Compound; Space group; System; Theory; Remark; Result
InBi; R-3m; -; DFT (LDA); -; "density of states at the Fermi level 0.552 states/eV per atom; mean Fermi velocity 12.31 10⁵ m/s; energy relative to the F-43m structure 23.92 meV/atom"
Hg2Mg2SeTe3; Cm; -; PET-OMAD-S (machine-learned potential); without LO-TO splitting; highest zone-center phonon frequency 269 cm⁻¹
Fe4Ag3RbF12; Pm; -; PBE+U; -; formation energy -2.21 eV per atom
IrLi; P-6m2; shear strain of +2.25% between the [0001] and [11-20] directions; DFT-PBEsol; -; "density of states within about 0.2 eV of the Fermi level 0.635 states/eV per atom; energy relative to the unstrained cell 0.571 meV/atom; shear stress 0.612 GPa"